Formula; Space group; Method; Remark; Result
Pr6CoBr10; P-1; r2SCAN+rVV10; "4f levels left out; 4f moments left out"; "dE_g/dP -41.6 meV/GPa; computed volume deformation potential of the band gap aV 0.75 eV; computed rate of change of the minimum vertical gap with the natural logarithm of volume 0.52 eV; logarithmic volume derivative of the magnetic moment 0.68; hydrostatic bulk modulus 17.9 GPa"
CaSc2MgAu4; #166; DFT (r2SCAN); -; "Re(ε) at 633 nm -5.2; imaginary part of the dielectric constant at a wavelength of 633 nm 11"
La4MnGa12; Im-3m; DFT (r2SCAN); -; "occupation n_4s per Ga atom 1.1; gallium 4s band centre (filled states only, Fermi level at zero) -5.86 eV; occupation n_4p per Ga atom 2.0; gallium 4p band centre (filled states only, Fermi level at zero) -2.89 eV"
V2FeRh; P4/mmm; DFT (r2SCAN); -; "colour parameter L* 80; colour parameter a* 3; b* coordinate in CIELAB colour space 3; C* (CIELAB color) 5"
LaPd2Ga2; #129; DFT (r2SCAN); -; "width of the hyperbolic region 0.00 eV; average interband ε₂ between 800 and 2500 nm 43"
CaLaPd4Sn2; #187; DFT (r2SCAN); -; "electric field gradient Vzz at Ca -1.66 ×10²¹ V/m²; EFG asymmetry (Ca) 0.00; modulus of the calcium nuclear quadrupole coupling e²Qq/h 1.64 MHz; maximum calcium nuclear quadrupole resonance (NQR) frequency 0.352 MHz; electric field gradient Vzz at La -9.18 ×10²¹ V/m²; EFG asymmetry (La) 0.00"
RbKTe; F-43m; r2SCAN+rVV10; -; atomic volume 48 A^3/atom
Mg2Ga5; #12; DFT (r2SCAN); -; "reflectivity for light of wavelength 450 nm 88 %; reflectivity for light of wavelength 550 nm 86 %; reflectivity for light of wavelength 633 nm 86 %; reflectivity for light of wavelength 650 nm 86 %"
Sr2LaSe3; #164; r2SCAN+rVV10; -; "daylight transmittance of a 10 nm film 85 %; width of the hyperbolic region 0.48 eV; average interband ε₂ between 800 and 2500 nm 4.6"
PdPt2Ga6; #164; DFT (r2SCAN); -; "elastic tensor component C11 158 GPa; elastic tensor component C12 112 GPa; elastic tensor component C13 108 GPa; elastic tensor component C33 164 GPa; elastic tensor component C44 20.7 GPa; elastic tensor component C14 -8.0 GPa"
Ta3AsTe3; P63/m; DFT (r2SCAN); -; "Re(ε) at 633 nm 4.4; imaginary part of the dielectric constant at a wavelength of 633 nm 10"
YTaC2; #62; DFT (r2SCAN); -; computed band-gap energy (incl. SOC) 0.00 eV